Calculations on HgPuI3 (space group P-1) with r²SCAN+rVV10 yield a hole density of states mass of 4.7 m_e, an effective density of valence states at 300 K of 2.5e+20 per cm³ and a distance to the next valence band of its spin of 0.00 eV.
With r²SCAN+rVV10, we obtain for monoclinic Ce2NI3 (space group C2/m) a hole density of states mass of 10 m_e, an effective density of valence states at 300 K of 8.5e+20 per cm³ and a distance to the next valence band of its spin of 0.05 eV.